Computed values

HSE gives W on Ga's site with added H near the interface of amorphous Al2O3 on β-Ga2O3(-201) (0.3 Å from interface 1 on the β-Ga₂O₃ side) (remark: one site in one model; a metastable level; the passivant doesn't stay bonded at the defect; not checked against measurements) a transition level above valence band of β-Ga2O3 (+3/+2) of 3.41 eV and a transition level above valence band of β-Ga2O3 (+2/+1) of 3.37 eV.